| Formula | Space group | System | Method | Remark | Result |
|---|---|---|---|---|---|
| the reactant complex of the gas-phase ligand exchange GaH(C2H5)2 + BH3 → GaH2(C2H5) + BH2CH2CH3 | - | singlet | ωB97M-V//ωB97X-D3(BJ) | not checked against measurements | ΔH_298 with respect to the isolated reactants -146.6 kJ/mol |
| polar o-Hf0.25Zr0.75O2 with 6.25% of the cations replaced by Ti | - | stress-free, one quasi-random Zr23Hf7Ti2O64 cell, single domain, axis 1 the long one and 3 along the polarization as counted from fluorite | r²SCAN+rVV10 | - | piezoelectric tensor component e33 at fixed internal coordinates 0.66 C m⁻²; internal-strain contribution to the piezoelectric constant e33 -2.61 C m⁻²; clamped-ion component C33 of the elastic tensor 433 GPa |
| H-terminated diamond(110) | - | neutral N atom on C's site, 1.07 nm² cell | rev-vdW-DF2//r²SCAN+rVV10 | r2SCAN+rVV10 missed its lab check; a carrier lies partly on the slab's underside; its electronic state is in doubt; the deep dopant isn't neutral, so it depends on that reference | E_seg from atomic layer 5 to the outermost atomic layer (negative if favourable) -0.38 eV; segregation energy, atomic layer 5 → atomic layer 2 (negative values favor segregation) -0.10 eV; segregation energy from the fifth to the third atomic layer (negative if favorable) -0.04 eV; segregation energy from the fifth atomic layer to the fourth atomic layer (negative if favourable) -0.01 eV; segregation energy from the fifth atomic layer to the top atomic layer, with that site's H gone to the gas as ½ H2 (negative if favourable) -2.19 eV |
| Si(111), with one OH on each top Si atom | - | band of the Hf-Cl stretch of Cl bonded to Hf (mixed with the motion of the slab's own bonds; 2 modes per cell) at the reacting site after the step O-H* + HfCl4 → O-HfCl3* + HCl, 1.2 nm² cell | PBEsol | an idealized termination; the product may have lower forms | bond length averaged over the stretching bonds 2.358 Å |
| monoclinic hafnia | P21/c | Sn_Hf-Sr_Hf, charge -2 | r2SCAN | - | Bader charge on a single O atom at 3.1 Å from the defect centre -1.34 e; net Bader charge of one oxygen atom located 3.2 Å from the center of the defect, for the lower-valued of 2 kinds of site there -1.35 e; mean Bader charge on the 2 O atoms in the higher-valued of 2 groups at 3.2 Å from the defect centre -1.29 e; Bader charge on a single O atom at 3.3 Å from the defect centre -1.32 e; Bader charge on a single O atom at 3.5 Å from the defect centre -1.34 e; avg. Bader charge (2 O sites, 4.0 Å from defect center) -1.35 e |
| O vacancy near the Al2O3/Ga-terminated GaAs(001) interface | - | 0.1 Å into the amorphous Al2O3 from interface 1, the upper cation-terminated (001) face of GaAs against Al2O3 | HISS | one site in one model; a metastable level in HSE06; includes a wider rearrangement of the stack; the same calculation in HSE06 missed its lab check | defect transition level (+1/0) above EV of GaAs 1.27 eV |
| monoclinic zirconium dioxide | - | Cl_O-F_O, charge +1, spin 1/2, on the O site with 3 Zr at a mean 2.09 Å and the O site with 3 Zr at a mean 2.09 Å, about C1 symmetry, nucleus: F with 3 Zr at 2.17 to 2.30 Å, part of the defect, 2.3 Å from the atom with the most spin | PBEsol on HSE06 geometries | in a test radical the isotropic part was over 25% off the all-electron value | isotropic ¹⁹F hyperfine coupling constant 5.60 MHz; anisotropic hf coupling A_aniso of ¹⁹F (A∥ = A_iso + 2A_aniso) 12.2 MHz |
| Mg at the Mo(110)/Si-terminated 3C-SiC(111) coincidence interface | - | one solute atom per 0.84 nm², matched at 6:5 surface cells, rotated by 19.5°, SiC strained by 2.3% and 0.2% | r2SCAN | this method missed its lab check; an idealized interface, with no sites tried inside the SiC; includes a transfer of charge that parted faces wouldn't have | Δ(2γ_int) per solute atom in the Rice-Wang model, solute on the SiC fracture surface (negative = embrittling) -1.04 eV; shift in the work of separation per unit interface area due to segregation, for cleavage leaving the solute on SiC -0.20 J m⁻² |
| amorphous In-Zn oxide (In:Zn = 1:3) | - | O atom (bonded to 4 Zn; 3.21 Å from the defect) at an O vacancy (charge 0; the missing O was bonded to 2 In and 2 Zn; nearest metals Zn at 1.8 Å, In at 2.2 Å, In at 2.2 Å, Zn at 2.4 Å and Zn at 3.1 Å) | r2SCAN | not checked against measurements; a learned potential made the glass; it may ionize in a larger cell; with the core hole its sign may differ | initial-state O 1s binding energy relative to the average for oxygen in the defect-free film 0.30 eV; initial-state chemical shift of the O 1s XPS binding energy from the same atom's defect-free value 0.10 eV |
| a shorted capacitor of polar (Pca21) Hf0.5Zr0.5O2 (001) between Hf-ended HfN(111) electrodes | - | 8 cation planes thick, ordered alloy, rock-salt HfN strained to fit the film, abrupt single-domain model, polarization counted from cubic fluorite, polarized from bottom to top, with one O moved from the film's outermost layer into the electrode at the bottom interface, one per 79 Å², neutral cell, planes counted from the interface that the polarization points away from | r²SCAN+rVV10 | not checked against measurements; the electrode is strained by up to 5.3%; the film became distorted at an interface | average Bader charge of the cations in cation plane 7 2.56 e; average Bader charge of the cations in cation plane 8 2.00 e |
| tantalum mononitride | P-6m2 | Na_Ta defect | optB86b-vdW on r²SCAN geometries | not checked against measurements; a structure wasn't relaxed in its final electronic state | Na impurity formation energy, referenced to bulk Na and bulk Ta 3.82 eV |
| reaction MoCp2Cl2* → Mo(cyclo[CCHCHCHCH])CpCl2* + H* on Mo(110) precovered with 11.4 O per nm² | - | 1.75 nm² cell | harmonic transition-state theory on rev-vdW-DF2 | this method missed its lab check on clean surfaces' barriers; the layer has a lower arrangement that the search missed; the layer rearranges into a higher form than its reference, and a lower one may exist; may be too fast, as any rise to the separated fragments isn't counted | 200 °C forward rate constant, log10(k/s⁻¹) -1.5; 300 °C forward rate constant, log10(k/s⁻¹) 1.0; 400 °C forward rate constant, log10(k/s⁻¹) 2.7 |
| rutile-phase GeO2 (space group P42/mnm) with 3.12% of the O atoms replaced by Cl (2.2×10²¹ cm⁻³) | - | periodic array of neutral dopants, at the undoped r2SCAN lattice, no spin-orbit coupling | HSE06 on r²SCAN geometries | not checked against measurements | Fermi level relative to the conduction band minimum in the rigid-band model of the undoped host with the same number of electrons 1.595 eV; g(EF) of the undoped host in the rigid-band model at equal electron concentration 2.9e+21 per eV per cm³ |
| diamond-cubic germanium | Fd-3m | C_Ge-Si_Ge, at the measured lattice, charge 0, C3v symmetry, local vibrational mode: the 2nd highest of 4, 2-fold degenerate | RPBE | - | harmonic vibrational frequency (64-site supercell, single k-point) 510 1/cm |
| zincblende indium(III) phosphide | F-43m | N_P-O_P, charge +1, Cs symmetry, local vibrational mode: the 6th highest of 6, in a phonon gap | r2SCAN | its lab check passed, but had no case like this; the structure may be metastable in r2SCAN | harmonic wavenumber shift Δν on substituting ¹⁸O for ¹⁶O at the defect's oxygen site -9.9 1/cm |
| gaseous ScCl3(CO) | - | name: carbonyltrichloroscandium | binary-encounter-Bethe (BEB) theory on G0W0 levels//ωB97X-D3(BJ) | not checked against measurements | total electron ionization cross section at 12 eV 0.0619 Å²; total electron ionization cross section at 15 eV 2.41 Å²; total electron ionization cross section at 20 eV 6.21 Å²; total electron ionization cross section at 30 eV 11.4 Å²; total electron ionization cross section at 50 eV 15.5 Å²; total electron ionization cross section at 70 eV 16.3 Å² |
| Si0.5Ge0.5(100), with OH on each dimer's Si and H on its Ge, on alternate sides of the row | - | etch step (*Ge)2(*GeH)Si(OH) + H2O(g) → (*Ge)2Si(OH)2 + *GeH2 (H2O breaking the Si-Ge dimer bond), at the Si that starts bonded to O at 1.66, Ge at 2.39, Ge at 2.39 and Ge at 2.46 Å, whose 2.46 Å bond breaks, 1.22 nm² cell | RPBE//r²SCAN+rVV10 | not checked against measurements; one random arrangement of the alloy | adsorption energy E_ads before reaction (negative = exothermic) -0.28 eV; energy of reaction (infinitely separated reactants to product) -0.27 eV; relative energy of the product at the best site found (separated reactants as zero) -0.36 eV |
| sapphire (aluminum oxide) | - | Hg_Al defect, net spin 1 μB at charge -2 and 0 μB at charge -3 | HISS | this method missed its lab check | E(3-/2-) - E_VBM 8.22 eV; E_CBM - E(3-/2-) 1.22 eV |
| amorphous-phase As2Se3 | - | one HF molecule, at one cell's lowest site, centred 3.04 Å from the nearest atom of the undisturbed glass, closest contact H to Se 2.23 Å, at rest | r²SCAN+rVV10 | a learned potential made the glass | ω_harm of the guest (highest mode, fixed host) 3310 1/cm; 2nd highest harmonic frequency of the guest (host atoms fixed) 630 1/cm; harmonic vibrational frequency of the guest's 3rd highest mode with the glass atoms frozen 600 1/cm; harmonic wavenumber ν̃ of the 4th highest guest mode in a rigid glass matrix 160 1/cm; harmonic wavenumber ν̃ of the 5th highest guest mode in a rigid glass matrix 90 1/cm; harmonic wavenumber ν̃ of the 6th highest guest mode in a rigid glass matrix 40 1/cm |
| single In adatom at a close-packed step of fcc Co(100) | - | - | transition-state theory on r²SCAN+rVV10 with RPBE's prefactor | this method missed its lab check on barriers; only a scale, as the barrier is under 3 kT | ledge-diffusion hop rate per path along the step bottom at 400 °C 7.6e+10 s⁻¹ |
| the reaction CH3OH* → CH2OH* + H* on Ir(211) precovered with 9.1 CO per nm² | - | 1.09 nm² cell | r²SCAN+rVV10//rev-vdW-DF2 | not checked against measurements; the layer rearranges into a higher form than its reference, and a lower one may exist | reaction energy E_rxn, non-interacting separate adsorbates 0.17 eV |
| 4H-silicon carbide | P63mc | H_i-O_i, net spin 1 μB at charge 0 and 0 μB at charge -1, in a metastable form at charge -1 | DD-r²SCAN | one charge is never the lowest (negative U); such values missed their lab check | spectral width of the emission at T = 0 K (h⁺ capture, initial q = -1) 0.43 eV |
| rutile germania | - | Pd_Ge defect, charge -1, spin 1/2, about C2h symmetry, nucleus: Ge with 6 O at 1.87 to 1.92 Å, 3.42 Å from the atom with the most spin, mean of 2 alike | DD-PBE0 on HSE06 geometries | the isotropic part lacks core polarization | isotropic component of the germanium-73 hyperfine tensor -1.41 MHz; ⁷³Ge anisotropic hf coupling A_aniso (A∥ = A_iso + 2A_aniso) -0.08 MHz |
| RuCl2(CO)3 + H → RuCl(CO)3 + HCl reaction with all species adsorbed on Ru(0001) | - | - | harmonic transition-state theory on optB88-vdW//rev-vdW-DF2 | the same calculation in rev-vdW-DF2 missed its lab check on barriers; the path's real top is probably higher; only an estimate, as no saddle converged | log10 of the site-normalized forward rate constant in s⁻¹ at unit coverages, 200 °C -5.0; log10 of the site-normalized forward rate constant in s⁻¹ at unit coverages, 300 °C -1.8; log10 of the site-normalized forward rate constant in s⁻¹ at unit coverages, 400 °C 0.4 |